DFT results

- 4H-SiC (space group P63mc), vacancy of C next to a vacancy of C, 4H polytype, charge -1, spin 1/2, on the quasi-cubic site of C and the quasi-cubic site of C, about C1 symmetry, nucleus: C with 4 Si at 1.86 to 1.89 Å, 4.79 Å from the atom with the most spin: r2SCAN on HSE06 geometries (remark: in a test radical the isotropic part was over 25% off the all-electron value) A_iso(¹³C) 23.6 MHz, axial component b of the carbon-13 hyperfine tensor (A∥ = a + 2b) 2.61 MHz
- cubic C (carbon) (space group Fd-3m, #227), C interstitial (C_i), charge +1, spin 1/2, about D2 symmetry, nucleus: C with 4 C at 1.51 to 1.55 Å, 2.19 Å from the atom with the most spin, mean of 4 alike: HSE06 A_iso(¹³C) 9.94 MHz, axial component b of the carbon-13 hyperfine tensor (A∥ = a + 2b) 0.85 MHz, Voronoi atomic spin population ρ 0.003 electrons, PAW-sphere s spin population of the atom 0.001 electrons